Computed values

Ba4 Br1 Cl1 F4 I2 (I4mm); PBE (remark: doubtful: it includes the strain energy of another functional's geometry); formation energy referenced to the P4mm phases of Ba2F2BrI and Ba2F2ClI 0.854 meV/atom